Calculated properties

| crystal | symmetry | system | theory | remark | Si-29 contact hyperfine constant [MHz] | ²⁹Si dipolar hyperfine coupling T (A∥ = a_iso + 2T) [MHz] |
|---|---|---|---|---|---|---|
| 4H-carborundum | P63mc | vacancy–Sc defect pair (V_C–Sc_Si), 4H polytype, charge 0, spin 1/2, on the hexagonal site of C and the quasi-cubic site of Si, about Cs symmetry, nucleus: Si with 3 C at 1.85 to 1.90 Å, 3.23 Å from the atom with the most spin, mean of 2 alike | r2SCAN on HSE06 geometries | the isotropic part lacks core polarization | -48.0 | -8.02 |
| zincblende SiGe | - | interstitial Mn (Mn_i), an ordered alloy, charge +2, spin 5/2, about Td symmetry, nucleus: Si with 4 Ge at 2.40 Å, 6.07 Å from the atom with the most spin, mean of 12 alike | DD-PBE0 on HSE06 geometries | the isotropic part lacks core polarization | -0.35 | -0.23 |
| diamond cubic elemental silicon | Fd-3m | F–Se defect pair (F_i–Se_Si), charge 0, spin 1/2, about Cs symmetry, nucleus: Si with 3 Si at 2.34 to 2.35 Å and 1 Se at 2.42 Å, with the most spin, mean of 2 alike | DD-PBE0 on HSE06 geometries | probably depends on the cell's size; sensitive to the k-mesh; the isotropic part lacks core polarization | -4.22 | -6.13 |
| BN | F-43m | Si on B's site next to a vacancy of B, charge 0, spin 1, about Cs symmetry, nucleus: Si with 4 N at 1.62 to 1.72 Å, part of the defect, 4.0 Å from the atom with the most spin | r2SCAN on HSE06 geometries | the isotropic part lacks core polarization | -0.66 | 0.28 |
| orthorhombic disilicon dinitride oxide | Cmc21 | N–C defect pair (N_O–C_N), charge -1, spin 1/2, about C1 symmetry, nucleus: Si with 4 N at 1.62 to 1.77 Å, 4.38 Å from the atom with the most spin | PBEsol on HSE06 geometries | the isotropic part lacks core polarization | -30.0 | -3.06 |
| hafnon (hafnium(IV) silicate) | - | Sn-for-Hf substitution (Sn_Hf), charge -1, spin 1/2, about D2d symmetry, nucleus: Si with 4 O at 1.61 to 1.63 Å, 3.02 Å from the atom with the most spin, mean of 2 alike | DD-PBE0 on HSE06 geometries | this charge is never the stable one; the isotropic part lacks core polarization | 3.00 | -0.77 |
| beta-trisilicon tetranitride | - | Mg–B defect pair (Mg_Si–B_Si), charge -2, spin 1/2, about Cs symmetry, nucleus: Si with 4 N at 1.72 to 1.74 Å, 1.74 Å from the atom with the most spin | r2SCAN on HSE06 geometries | the isotropic part lacks core polarization | 31.7 | -0.93 |
| monoclinic ZrO2 | P21/c | Hf on Zr's site next to Si on Zr's site, charge -1, spin 1/2, about C1 symmetry, nucleus: Si with 3 O at 1.66 to 1.69 Å, part of the defect and with the most spin | r2SCAN on HSE06 geometries | the isotropic part lacks core polarization | -1625 | -59.7 |
| alpha-quartz SiO2 | P3221 | Hf on Si's site next to Sn on Si's site, charge -1, spin 1/2, about C1 symmetry, nucleus: Si with 4 O at 1.59 to 1.64 Å, 3.03 Å from the atom with the most spin | DFT-HSE06 | a lower, rearranged state exists; the isotropic part lacks core polarization | 7.61 | -0.51 |
| wurtzite zinc monoxide | - | Si–Cu defect pair (Si_Zn–Cu_Zn), charge +2, spin 1/2, about C1 symmetry, nucleus: Si with 4 O at 1.64 to 1.67 Å, part of the defect, 3.54 Å from the atom with the most spin | DD-PBE0 on HSE06 geometries | the isotropic part lacks core polarization | 0.14 | -0.30 |